DFT results

Crystal & Space group & Method & Volume per atom [Å³/atom] \\
\hline
PbNb6Te8 (lead niobium telluride) & P-3 & r2SCAN meta-GGA & 24.6 \\